Calculated properties

| compound | space group | method | remark | result |
|---|---|---|---|---|
| PbCd3SSe3 | P3m1 | MS0 | doubtful: it includes the strain energy of another functional's geometry | formation energy -0.52 eV/atom |
| SnGa2Al2O8 | C2/m | r²SCAN | doubtful | hole mass (harmonic mean over directions) 3.396 m_e |